Simulation summary

compound; symmetry; method; average volume per atom [Å³ per atom]
PdAu4Cu3Sn4; C2/m; LDA; 17